First-principles data

Sc2ZrCo3 (space group P4/mmm), (101) surface, 11.8 Å film
functional: r2SCAN
surface energy γ: 2.25 J/m^2

Co2NiCu3 (space group P3m1), (11-20) surface, 4.9 Å film
functional: HSE06
magnetic moment per atom: 0.84 μB per atom

GaScMg (space group P-62m), (10-10)-oriented surface, film thickness 6.0 Å
functional: r²SCAN+D3(BJ)-ATM
vacuum work function: 3.20 eV

NpTe (space group Fm-3m), substitutional Zr on the Np site (Zr_{Np}), 1 of 16 replaced
functional: PBEsol
D(E) averaged from about 0.4 eV below to about 0.4 eV above EF: 3.218 states/eV per atom
spin polarisation near the Fermi level: 85.08 %
total spin magnetic moment of the cell: 66.95 Bohr magnetons
maximum atom-resolved spin moment: 3.908 Bohr magnetons

Al2GaB2N5 (space group Imm2), (010)-oriented surface, film thickness 14.3 Å
functional: PBEsol
surface energy γ: 2.92 J/m^2

Sn2Ga3FeSc3 (space group P-62m), neutral Ga antisite on the Sc site (Ga_{Sc}), 27-atom host supercell
functional: r2SCAN
D(E) averaged from about 0.4 eV below to about 0.4 eV above EF: 0.327 states/eV per atom

MoMgF6 (space group C2/m)
functional: rVV10
magnetic moment per atom: 0.25 μB per atom

MgSrO2 (space group P3121)
functional: PBEsol
bulk modulus: 92 GPa